Formula, Symmetry, Functional, Volumetric mass density [g/cm3], Formation energy ΔEcp relative to the most competing phases [meV/atom], Cohesive energy (E_coh) [eV per atom], Electronic density of states at the Fermi level N(EF) [per eV per atom]
NiPdAl2Si2, "P-4m2, No. 115", DFT (r2SCAN), 5.11, 53, 4.74, 0.22
Sc12Hf11WN24, "P-3m1, No. 164", DFT (r2SCAN), 9.19, 26, 7.06, 0.20
Zr5Ge4, P21/c, DFT (r2SCAN), 7.13, -34, 5.81, 0.58
Zr5C4, C2/m, DFT (r2SCAN), 6.37, 8, 7.50, 0.25